First-principles data

clean (101)-oriented anatase-type TiO2 surface, surface Ti atom (bonded to 5 O, and to Cl of the adsorbate; 0.7 Å below the adsorbate-free surface's top heavy atom; one of 2 alike) beside intact adsorbed TaCl5, coverage 0.86 per nm² / r2SCAN ΔSCF on r2SCAN+rVV10 geometries (remark: its lab check passed, but had no case like this; less sure, as electrons probably drifted into a level that the hole pulls down; less sure for a transition metal in a compound) / core-level Ti 2p3/2 binding-energy shift (relative to the substrate's own line): -0.10 eV / final-state (screening) part of the Ti 2p3/2 shift (relative to the substrate's own line): 0.11 eV